paraelectric LiNbO3 (R-3c), (0001) in-plane biaxial strain of +3% by PET-OMat-S (machine-learned potential) → strain energy E_s 14.35 meV/atom, average in-plane stress (tensile positive) 6.592 GPa
As3In7NP3 (Imm2), (001) in-plane biaxial strain of +1.5% by SevenNet-l3i5+D3(BJ) (machine-learned potential) → strain energy E_s 2.947 meV/atom, average in-plane stress (tensile positive) 1.255 GPa